Simulation summary

NH2/NH-terminated amorphous Si3N4 (4.3 NH2/nm², 4.3 NH/nm²), reaction Mo(CO)6 → Mo(CO)5* + CO at a full inhibitor layer of methanesulfonic acid (bound by MeSO3H + NH2* → CH3SO3* + NH3; 3.4 per nm²), less one molecule per cell,, lateral cell area: 1.16 nm² by r2SCAN+rVV10 (remark: one patch of a glass that a learned potential made; the slab has a lower form) => Bader charge of the reacting N atom at the transition state -1.61 e, Bader charge of the reacting Mo atom at the transition state 1.42 e, Bader charge of the reacting C atom at the transition state 1.12 e
Fe_S point defect in suspended monolayer 2H-WS2 by rev-vdW-DF2 (remark: a lower bound, as the guest's own compounds aren't counted; not checked against measurements) => formation energy when neutral (W-rich, with Fe from bcc Fe) 3.05 eV, formation energy when neutral (S-rich, with Fe from bcc Fe) 4.30 eV
sinoite (Si2N2O), fluorine-vacancy pair (F(O)–V(N)), charge +1, spin 1/2, about C1 symmetry, nucleus: Si with 1 O at 1.62 Å and 3 N at 1.71 to 1.72 Å, 2.92 Å from the atom with the most spin by HSE06 (remark: this charge is never the stable one; the isotropic part lacks core polarization) => principal ²⁹Si hyperfine value (smallest in size) -17.9 MHz, principal ²⁹Si hyperfine value (middle in size) -17.9 MHz, principal ²⁹Si hyperfine value (largest in size) -23.3 MHz
the reaction CCHO* → CCO* + H* on Ir(211) by harmonic transition-state theory on RPBE//rev-vdW-DF2 => log10 of the forward rate constant in s⁻¹ (200 °C) 9.1, log10 of the forward rate constant in s⁻¹ (300 °C) 9.9, log10 of the forward rate constant in s⁻¹ (400 °C) 10.6, log10 of the backward rate constant in s⁻¹ (300 °C, per site at unit coverages) 5.1
OH-terminated amorphous Al2O3 (7.2 OH nm⁻²), surface O atom (bonded to 3 Al; accepting an H bond from O; 2.9 Å below the adsorbate-free surface's top heavy atom) beside reacted SiCl2 (turned into Cl2HOSi (with OH from the slab, on Al)), coverage 0.90 × 10¹⁴ cm⁻² by r2SCAN ΔSCF on r2SCAN+rVV10 geometries (remark: its lab check passed, but had no case like this; one small patch, and a learned potential made the glass; the surface is metastable, as it has a lower form; other products may be lower) => core-level O 1s binding energy (from the vacuum level of the adsorbate-free surface, calibrated to one measured line) 535.82 eV, core-level O 1s binding-energy shift (relative to the substrate's own line) -0.21 eV, initial-state part of the O 1s shift (relative to the substrate's own line) -0.14 eV, final-state (screening) part of the O 1s shift (relative to the substrate's own line) -0.07 eV
perovskite SrTiO3:Sc,Ta (1 Sc_Ti + 1 Ta_Ti per 4 f.u.), zero-stress geometry in P1, lowest-energy atomic arrangement found, axes chosen so that apc ≤ bpc ≤ cpc by r2SCAN+rVV10 (remark: not checked against measurements; functionals disagree on how polar it is; its symmetry isn't settled; omits the quantum motion that keeps real SrTiO3 non-polar; includes local shifts around the defects) => mean polar displacement of Ti along a 0.062 Å, mean polar displacement of Ti along b 0.061 Å, mean polar displacement of Ti along c 0.002 Å
reaction Rh(acac)(cod)* → Rh(acac)* + cod* on Rh(211) precovered with 11.2 H per nm², 1.78 nm² cell, acac: acetylacetonate, cod: 1,5-cyclooctadiene by harmonic transition-state theory on rev-vdW-DF2 (remark: this method missed its lab check on clean surfaces' barriers; a lower path may have been missed; only an estimate, as no saddle converged; may be too fast, as any rise to the separated fragments isn't counted) => log10 of the forward rate constant in s⁻¹ (200 °C) 5.1, log10 of the forward rate constant in s⁻¹ (300 °C) 6.5, log10 of the forward rate constant in s⁻¹ (400 °C) 7.4, log10 of the reaction probability per collision from the gas (300 °C, if the layer doesn't block it) 0.0
•O=Hf2 center near the interface of a-HfO2 with single-layer MoS2, 1.2 Å into the amorphous HfO2 from interface 1, Fermi level at the VBM of monolayer MoS2, against H2 molecules by r2SCAN+rVV10 (remark: one site in one model; not checked against measurements) => formation energy from the H-passivated site (charge -1) 2.54 eV
gas-phase ion-pair formation e⁻ + FeCpMe(CO) → FeMe(CO)⁺ + Cp⁻ + e⁻ by B2GP-PLYP-D3(BJ)//ωB97X-D3(BJ) (remark: not checked against measurements) => thermochemical threshold energy at 0 K 8.71 eV
gaseous CFBr2, name: dibromofluoromethyl radical by ωB97M-V without VV10//ωB97X-D3(BJ) => dipole moment 0.57 D
Al(CH3)3I(ads) → Al(CH3)2I(ads) + CH3(ads) on Al3Ti(110) with Al termination by harmonic transition-state theory on RPBE//rev-vdW-DF2 (remark: an adsorbate has partly split; only an estimate, as no saddle converged) => log10 of the backward rate constant in s⁻¹ (300 °C, per site at unit coverages) 8.0
amorphous GaZnO_x (Ga/Zn = 1/2), Ga atom (with a share of the trapped electrons; neighbours O at 1.86, 1.88 and 2.12 Å; nearest metal Zn at 2.49 Å; 1.48 Å from the defect) at an O vacancy (charge 0; the missing O was bonded to 1 Ga and 2 Zn; nearest metals Zn at 1.4 Å, Ga at 1.5 Å, Zn at 2.2 Å, Ga at 3.2 Å and Ga at 3.5 Å) by r²SCAN (remark: a learned potential made the glass) => gain of s electrons in the atom's sphere (relative to the same atom without the defect) 0.10
e + CFI2 → F + CI2+ + 2e (dissociative ionization, gas phase) by CCSD(T)//ωB97X-D3(BJ) (remark: not checked against measurements) => thermochemical threshold energy at 0 K 12.33 eV
hydrogen-occupied oxygen vacancy (one H) in a-In-Ga-Zn-O, metal atomic ratio In:Ga:Zn = 1:3:2, mean over 3 sites with 2 In + 1 Ga + 1 Zn around the site, Fermi level at the conduction band minimum, against ½O2 and ½H2 by HSE06 (remark: a learned potential made the glass; not checked against measurements; some of its traps are shallow in r2SCAN, and may ionise in a larger cell) => formation energy (charge -1) 4.17 eV
Si_3≡Si• defect near the interface of SiO2 on Si-strained Si0.75Ge0.25(001), 0.8 Å into the Si0.75Ge0.25 from interface 2, total charge -1, reaction: Si-H + H in a bond of the channel → bare Si + H2 by r2SCAN + transition-state theory with a kT/h prefactor (remark: one path at one site in one model; the bonds that change differ from those named; the reactants have a lower arrangement; the same calculation in HSE06 missed its lab check) => log10 of the zero-point-corrected forward rate per second (at 125 °C) 4.5, log10 of the zero-point-corrected forward rate per second (at 400 °C) 8.1
the reaction Mo(CH2CHCH2)Cp(CO)2* → Mo(CH2CHCH2)(CO)2* + (Cp)* on Mo(321) by optB88-vdW//rev-vdW-DF2 (remark: the same calculation in rev-vdW-DF2 missed its lab check; the barrier may be far too high, as the path may not begin at the reactant's lowest pose) => activation barrier from the adsorbed reactant 0.80 eV, energy of the transition state relative to the gas-phase reactant -4.38 eV
amorphous indium gallium zinc oxide with an atomic ratio of In:Ga:Zn = 4:2:3, O atom (neighbours Ga at 1.94 Å (which has 5 O), Ga at 2.00 Å (5 O), In at 2.18 Å (5 O), In at 2.22 Å (6 O)), sample 1, generated by quenching, no defect introduced by r2SCAN ΔSCF (remark: not checked against measurements; a learned potential made the glass) => core-level O 1s binding-energy shift (relative to its element's mean in the defect-free film) 0.03 eV
the gas-phase reaction InCl2(NHMe) → InHCl2 + HN=CH2 by ωB97M-V//PBE0-D3(BJ) (remark: not checked against measurements) => reaction enthalpy at 298 K 103.4 kJ/mol, Gibbs energy of reaction at 298 K and 1 bar 58 kJ/mol, Gibbs energy of reaction at 500 K and 1 bar 26 kJ/mol, Gibbs energy of reaction at 700 K and 1 bar -7 kJ/mol
amorphous GaZnO_x (Ga/Zn = 2/1), O atom (bonded to 2 Ga and 1 Zn at 1.82 to 1.99 Å), sample 2, generated by quenching, no defect introduced by r²SCAN (remark: such values missed their lab check; a learned potential made the glass) => quadrupole coupling C_Q of ¹⁷O 6.26 MHz, field-gradient asymmetry η 0.63
elementary step HCOOH* → CHOH* + O* on EtCp-covered Ru(0001) (1.3 EtCp nm⁻²), simulation cell of 1.59 nm² in the surface plane by RPBE//rev-vdW-DF2 (remark: an adsorbed state may be short-lived) => reverse activation barrier from the separately adsorbed products 1.10 eV
c-Si, interstitial nitrogen atom, neutral charge state, 1 unpaired electron, defect concentration 1 × 10²⁰ cm⁻³ by HSE06 (partly with r2SCAN force constants) + T-matrix and Boltzmann transport (remark: the same calculation in r2SCAN missed its lab check; leaves out scattering by the defect's spin or reorientation; from a small supercell, whose images affect the defect strongly) => lattice thermal conductivity at 300 K (free paths limited by boundaries to 20 nm) 13.5 W/(m K), lattice thermal conductivity at 300 K (free paths limited by boundaries to 100 nm) 26.5 W/(m K), lattice thermal conductivity at 300 K (free paths limited by boundaries to 1000 nm) 47.4 W/(m K)
Sn-alloyed anatase TiO2 with 1 Sn on the Ti sublattice per 8 formula units, (101) film at +2% biaxial strain, space group Cm, the ideal anatase cell's axes by PBEsol (remark: not checked against measurements) => lattice constant a 3.739 Å, lattice constant b 3.863 Å, lattice constant c 9.894 Å, volume per formula unit 35.71 Å³, largest deviation of a cell angle from 90° 1.5 degrees
amorphous SiO2 with 4.1 OH per nm², reaction [C2H3O2]* + HfCl4 → Cl* + [C2H3O2]HfCl3 at a full inhibitor layer of acetic acid (bound by AcOH + OH* → C2H3O2* + H2O; 3.4 per nm²), less one molecule per cell,, 1.45 nm² cell by rev-vdW-DF2//r2SCAN+rVV10 (remark: not checked against measurements; one patch of a glass that a learned potential made; the slab has a lower form) => transition-state energy (relative to the separated reactants) 0.37 eV, activation barrier (from the adsorbed state) 1.37 eV, reaction energy (from the separated reactants to the adsorbed products) -0.66 eV, reaction energy (from the separated reactants to the separated products) 0.10 eV
gaseous Si(OEt)2, name: diethoxosilicon by ωB97X-D3(BJ) => zero-point energy 3.896 eV
H interstitial in amorphous In-Ga-Zn-O (In:Ga:Zn = 3:1:1), sample #6, 168 atoms by r²SCAN (remark: a learned potential made the glass; not checked against measurements; the RPA puts such levels lower in energy) => transition level below conduction band (+1/-1, between each charge's most stable site, counting only the hydride at -1) -1.36 eV
OSG network (SiCOH) of composition Si27C18O45H54 with 1.5 silicon atoms per CH3 group, reaction Si-O + HBr → Si-Br + H-O of one molecule with one Si-O bond, scission of one 1.65 Å bond chosen for its low-lying transition state, with 3 O and 1 C around the attacked silicon and 2 Si subtending 127° at the leaving oxygen by transition-state theory on r2SCAN+rVV10 (remark: not checked against measurements; the glass is a bond-switching model; may be several orders of magnitude too high; rough, as the saddle's unstable mode wasn't resolved; no tunnelling or back reaction) => log10 of the rate constant in s⁻¹ (once the molecule is beside the bond, 25 °C) -3.9, log10 of the rate per bond in s⁻¹ (in equilibrium with the gas at 1 bar, 25 °C) -9.4
reaction Ti(CH3NCH2)(N(CH3)2)2(Cp)* → Ti(N(CH3)2)2(Cp)* + CH3NCH2* on Al-terminated γ-TiAl(110) by RPBE//rev-vdW-DF2 (remark: this method puts whole depositions too far uphill) => reaction energy (each species adsorbed separately) -0.88 eV
elementary step CH3N(CH3)CH2CHCH2* → N(CH3)2* + CH2CHCH2* on θ-CuAl2(001) with Al termination by r2SCAN+rVV10//rev-vdW-DF2 (remark: the same calculation in rev-vdW-DF2 missed its lab check) => activation barrier from the adsorbed reactant 1.02 eV, energy of the transition state relative to the gas-phase reactant -1.03 eV
gas-phase reaction Hf(MeCp)2(CH3)2 + HOSiH2OSiH2OH → Hf(OSiH2OSiH2OH)(MeCp)2(CH3) + CH4, second reactant: a molecular model of a pair of neighbouring silanols; surface modeled: silica by transition-state theory with Eckart tunneling on ωB97M-V//ωB97X-D3(BJ) (remark: not checked against measurements; a proton relay through the neighboring OH wasn't searched, and can be far lower; overstated, as the saddle lies below the reactants) => log10 of the reaction probability per collision (100 °C, high-pressure limit) -8.3, log10 of the reaction probability per collision (200 °C, high-pressure limit) -8.3, log10 of the reaction probability per collision (300 °C, high-pressure limit) -8.4, log10 of the reaction probability per collision (400 °C, high-pressure limit) -8.4
rutile SnO2, phosphorus on the tin site, charge state +1, free-carrier scattering neglected, defect concentration 1 × 10²⁰ cm⁻³, directionally averaged by r2SCAN + T-matrix and Boltzmann transport (remark: this method missed its lab check on dopants that give free carriers; the defect's scattering is probably a little low) => lattice thermal conductivity at 200 K 54.0 W/(m K), lattice thermal conductivity at 400 K 27.0 W/(m K), lattice thermal conductivity at 600 K 18.1 W/(m K)
the gas-phase dissociative electron attachment e⁻ + HfFCl2 → HfCl2⁻ + F by CCSD(T)//ωB97X-D3(BJ) (remark: not checked against measurements) => thermochemical threshold energy at 0 K 5.39 eV
bare W(110), reaction Mo(CO)6 → Mo(CO)5* + CO* at a full inhibitor layer of pyrrole (bound by pyrrole → C4H4N* + ½ H2; 4.7 per nm²), less one molecule per cell,, 1.48 nm² cell by rev-vdW-DF2//r2SCAN+rVV10 (remark: not checked against measurements) => reaction energy (from the separated reactants to the adsorbed products) -1.44 eV